Computed values

MACE-MPA-0 (machine-learned potential) gives SrPtIn2 [Cmcm] a formation enthalpy of -0.68 eV per atom.

PBE predicts that MoSiC2 [R3m] has a formation enthalpy of 0.25 eV per atom.

PET-OMAD-S (machine-learned potential) predicts that ordered Zn0.25Cd0.75Te0.25Se0.5S0.25 [Cm] has a formation enthalpy of -0.53 eV per atom.

PBEsol predicts that K4TiO4 [P-1] has a formation enthalpy of -2.15 eV per atom.

PBE gives ZrSnHf4O12 [I222] (remark: doubtful: it includes the strain energy of another functional's geometry) a formation enthalpy of -2.92 eV per atom.

r2SCAN gives ZnCu2O3 [Pmmn] (remark: doubtful: it includes the strain energy of another functional's geometry) a formation enthalpy of -0.96 eV per atom.

PBE+D3(BJ) gives Ga2AlNP2 [P3m1] (remark: doubtful: it includes the strain energy of another functional's geometry) a formation enthalpy of -0.28 eV per atom.

PBE+D3(BJ) predicts that ordered Ga0.5Al0.5InO3 [Cm] (remark: doubtful: it includes the strain energy of another functional's geometry) has a formation enthalpy of -1.93 eV per atom.

r2SCAN predicts that ordered ZrSe1.5S0.5 [P21] has a formation enthalpy of -1.53 eV per atom.

PBE+D3(BJ) gives ordered NbWS2.5Se1.5 [Pm] a formation enthalpy of -0.91 eV per atom.

revPBE gives LiAg [I41/amd] (remark: doubtful: it includes the strain energy of another functional's geometry) a formation enthalpy of -0.22 eV per atom.

r2SCAN gives FeB-type TiSi (remark: doubtful: it includes the strain energy of another functional's geometry) a formation enthalpy of -0.80 eV per atom. When it is measured, the formation enthalpy is -159 kJ/mol.

rSCAN gives Ca8BiSb3O2 [Amm2] (remark: doubtful: it includes the strain energy of another functional's geometry) a formation enthalpy of -1.82 eV per atom.

PET-MAD-S 1.6 (machine-learned potential) gives Cs2SnI6 double perovskite a formation enthalpy of -1.24 eV per atom.

r²SCAN+D3(BJ) predicts that SiC [C2/m] has a formation enthalpy of 0.20 eV per atom. In experiments on SiC (phase not stated), the formation enthalpy is -15 kcal/mol (298 K).

PBEsol gives ordered Sc0.5In0.5N [C2/m] a formation enthalpy of -0.96 eV per atom.

LDA gives CsCl-type RuAl (remark: doubtful: it includes the strain energy of another functional's geometry) a formation enthalpy of -0.62 eV per atom. As measured, RuAl (Pm-3m) has a formation enthalpy of -120 kJ/mol.

PET-OMat-S (machine-learned potential) predicts that Ru8Ge2BP [I4mm] has a formation enthalpy of 0.04 eV per atom.

PBE predicts that ordered Cd0.2Hg0.2Zn0.6S [R3m] (remark: doubtful: it includes the strain energy of another functional's geometry) has a formation enthalpy of -0.63 eV per atom.

PET-OMat-S (machine-learned potential) predicts that NdLaTe6 [Amm2] (remark: doubtful: it includes the strain energy of another functional's geometry) has a formation enthalpy of -1.01 eV per atom.

LAK gives Ga5P2As3 [Imm2] (remark: doubtful: it includes the strain energy of another functional's geometry) a formation enthalpy of -0.50 eV per atom.

revPBE+D3 gives ordered GaSe0.625S0.375 [Cm] (remark: doubtful: it includes the strain energy of another functional's geometry) a formation enthalpy of -0.69 eV per atom.

PET-OMat-S (machine-learned potential) predicts that ordered MgSiAs0.5P1.5 [C2] has a formation enthalpy of -0.40 eV per atom.

PET-MAD-S 1.6 (machine-learned potential) predicts that SnCuPF [P4/mmm] has a formation enthalpy of -0.72 eV per atom.